Simulation summary

- gas-phase protonolysis TS for TiBr4 + CH3CH(CH3)OH → Ti(CH3CH(CH3)O)Br3 + HBr, on the singlet potential energy surface: ωB97X-D3(BJ) H-Br distance (forming bond) 1.60 Å, Mayer bond order of the forming H-Br bond 0.64
- reactant-complex minimum on the gas-phase potential energy surface for MoO2Br2 + SiH3OH → MoO2(OSiH3)Br + HBr, singlet; second reactant: a molecular model of a lone silanol, in its smallest model; surface modeled: silica: ωB97X-D3(BJ) H–Br separation for the bond created by the reaction 2.67 Å, Mayer bond order of the H–Br bond formed in the reaction 0.00
- gas-phase TS connecting the reactants MoO2Br2 and C6H5OH with the products MoO2(OC6H5)Br and HBr, singlet path; second reactant: a molecular model of a phenolic hydroxyl; surface modeled: an oxidised carbon mask, or a resist: ωB97X-D3(BJ) H-Br distance (forming bond) 1.59 Å, Mayer bond order of the forming H-Br bond 0.65
- gas-phase protonolysis TS for TiBr4 + HN(CH3)2 → Ti(N(CH3)2)Br3 + HBr, on the singlet potential energy surface: ωB97X-D3(BJ) H-Br distance (forming bond) 1.62 Å, Mayer bond order of the forming H-Br bond 0.69